Crystal  System  Functional  Remark  Diffuseness 1 - p of electron scattering (share of drift momentum lost, 0 if specular)  Added resistivity times thickness per surface of a thick film [μΩ cm nm]
fcc Ir(111) with a H coverage of 7.8 atoms/nm², randomly deposited and annealed  ensemble average over 2 supercells, each 102 Å² in surface area  PBEsol with spin–orbit coupling + Boltzmann transport  the same calculation in r2SCAN missed its lab check  0.782  4.87